Calculated properties

Calculations on ZnTe (F-43m) at a substitutional In doping level of 2.8×10²⁰ cm⁻³ (Zn-site dopant fraction x = 1.56%) (neutral dopants in a periodic supercell, lattice constants fixed at the undoped r2SCAN+rVV10 values, without SOC) with LAK on r²SCAN geometries (remark: not checked against measurements) yield a M_tot per dopant of 0.99 μB, a local magnetic moment of In of 0.23 μB and a magnetic moment on the ligands of In of 0.42 μB.

Calculations on niobium-doped Ga₂O₃ in the α (R-3c) phase (Nb on 3.12% of Ga sites, 1.3×10²¹ Nb atoms per cm³) (periodically doped with neutral impurities, r2SCAN cell parameters from before doping, excluding SOC) with HSE06 on r²SCAN geometries (remark: not checked against measurements) yield a M_tot per dopant of 2 μB, a local magnetic moment of Nb of 1.52 μB and a magnetic moment on the ligands of Nb of 0.04 μB.

With LAK on r²SCAN+rVV10 geometries, we obtain for HfS2 (P-3m1) with As on 5.56% of the S sites (1.7×10²¹ cm⁻³) (bulk layered crystal, periodic array of neutral dopants, at the undoped r2SCAN+rVV10 lattice, no spin-orbit coupling) (remark: not checked against measurements; its carriers are neither clearly free nor bound) a M_tot per dopant of 0.99 μB, a local magnetic moment of As of 0.29 μB and a magnetic moment on the ligands of As of 0.07 μB.

Calculations on monoclinic β-Ga₂O₃ (C2/m) with 1.67% of the Ga atoms replaced by V (6.3×10²⁰ cm⁻³) (neutral dopants periodically arranged on sites with 6-fold oxygen coordination, undoped lattice constants from r2SCAN, SOC omitted) with r²SCAN (remark: not checked against measurements) yield a M_tot per dopant of 2 μB, a local magnetic moment of V of 1.85 μB and a magnetic moment on the ligands of V of -0.03 μB.

With TASK on r²SCAN geometries, we obtain for ZnO (hexagonal, P63mc) with 2.78% Tl occupancy on the Zn site (1.2×10²¹ cm⁻³) (periodically repeated neutral dopants, lattice constants fixed at the undoped r2SCAN values, no SOC) (remark: not checked against measurements; its carriers are neither clearly free nor bound) a M_tot per dopant of 0.94 μB, a local magnetic moment of Tl of 0.26 μB and a magnetic moment on the ligands of Tl of 0.45 μB.

With HSE06 on r²SCAN+rVV10 geometries, we obtain for 2H-WS₂ (space group P63/mmc) doped with 2.3×10²¹ cm⁻³ antimony occupying 6.25% of the sulfur sites (non-SOC calculation, bulk layered phase, ordered array of charge-neutral dopants, undoped lattice constants from r2SCAN+rVV10) (remark: not checked against measurements; unreliable, as the coarse k-mesh may polarize the carriers falsely; its carriers are neither clearly free nor bound) a M_tot per dopant of 0.35 μB, a local magnetic moment of Sb of 0.09 μB and a magnetic moment on the ligands of Sb of 0.09 μB.

Calculations on InGaZnO4 (R3m) with W on 4% of the Ga sites (4.9×10²⁰ cm⁻³) (crystal with Ga and Zn in separate layers, periodic array of neutral dopants, at the undoped r2SCAN lattice, site symmetry 3m, no spin-orbit coupling) with r²SCAN (remark: not checked against measurements; another form is close in energy, and other methods may prefer it) yield a M_tot per dopant of 2.01 μB, a local magnetic moment of W of 1.50 μB and a magnetic moment on the ligands of W of 0.17 μB.

Calculations on AlP (F-43m) at a substitutional C doping level of 7.6×10²⁰ cm⁻³ (Al-site dopant fraction x = 3.12%) (periodically doped with neutral impurities, r2SCAN cell parameters from before doping, excluding SOC) with TASK on r²SCAN geometries (remark: not checked against measurements) yield a M_tot per dopant of 0.94 μB, a local magnetic moment of C of 0.14 μB and a magnetic moment on the ligands of C of 0.17 μB.

With r²SCAN, we obtain for crystalline GaAlAs₂ (P-4m2) with 6.8×10²⁰ cm⁻³ of O impurities at 3.12% As-site occupancy (ordered alloy host, neutral periodic dopants, undoped r2SCAN lattice kept, Wyckoff site symmetry m, no SOC) (remark: not checked against measurements; another form is close in energy, and other methods may prefer it) a M_tot per dopant of 0.97 μB, a local magnetic moment of O of 0.05 μB and a magnetic moment on the ligands of O of 0.25 μB.

Calculations on c-BN:C (F-43m) with C_B on 1.56% of B sites, 1.3×10²¹ cm⁻³ (periodic dopant array, charge state q = 0, cell fixed to the undoped r2SCAN lattice, local symmetry 3m, no SOC) with TASK on r²SCAN geometries (remark: not checked against measurements) yield a M_tot per dopant of 1 μB, a local magnetic moment of C of 0.48 μB and a magnetic moment on the ligands of C of 0.09 μB.

Calculations on 3C-SiC (F-43m) at a substitutional Tl doping level of 7.6×10²⁰/cm³ (1.56% of C sites) (periodically doped with neutral impurities, r2SCAN cell parameters from before doping, excluding SOC) with r²SCAN (remark: not checked against measurements; its carriers are neither clearly free nor bound) yield a M_tot per dopant of 1.06 μB, a local magnetic moment of Tl of 0.22 μB and a magnetic moment on the ligands of Tl of 0.19 μB.

With r²SCAN, we obtain for cubic ZnS (F-43m) containing 4.0×10²⁰ cm⁻³ substitutional Ga on Zn sites (1.56% site fraction) (periodically doped with neutral impurities, r2SCAN cell parameters from before doping, excluding SOC) (remark: not checked against measurements) a M_tot per dopant of 0.93 μB, a local magnetic moment of Ga of 0.28 μB and a magnetic moment on the ligands of Ga of 0.35 μB.

With LAK on r²SCAN geometries, we obtain for ZnO (P63mc) with Tl on 1.39% of the Zn sites (5.9×10²⁰ cm⁻³) (periodic array of neutral dopants, at the undoped r2SCAN lattice, no spin-orbit coupling) (remark: not checked against measurements; its carriers are neither clearly free nor bound) a M_tot per dopant of 0.85 μB, a local magnetic moment of Tl of 0.22 μB and a magnetic moment on the ligands of Tl of 0.39 μB.

Calculations on AlAs (F-43m) at a substitutional Ge doping level of 6.8×10²⁰ cm⁻³ (As-site dopant fraction x = 3.12%) (periodically doped with neutral impurities, r2SCAN cell parameters from before doping, excluding SOC) with LAK on r²SCAN geometries (remark: not checked against measurements) yield a M_tot per dopant of 0.11 μB, a local magnetic moment of Ge of 0.02 μB and a magnetic moment on the ligands of Ge of 0.00 μB.

With TASK on r²SCAN geometries, we obtain for InAlP₂:Ge (P-4m2, 12.5% of In sites, [Ge] = 1.4×10²¹ cm⁻³) (periodically doped ordered alloy, neutral impurities, r2SCAN cell parameters from before doping, excluding SOC) (remark: not checked against measurements) a M_tot per dopant of 0.89 μB, a local magnetic moment of Ge of 0.19 μB and a magnetic moment on the ligands of Ge of 0.26 μB.

Calculations on rutile GeO₂ (P42/mnm) with Mo at 4.17% of the Ge positions and a dopant density of 1.5 × 10²¹ /cm³ (periodically doped with neutral impurities, r2SCAN cell parameters from before doping, excluding SOC) with r²SCAN (remark: not checked against measurements) yield a M_tot per dopant of 2 μB, a local magnetic moment of Mo of 1.65 μB and a magnetic moment on the ligands of Mo of 0.05 μB.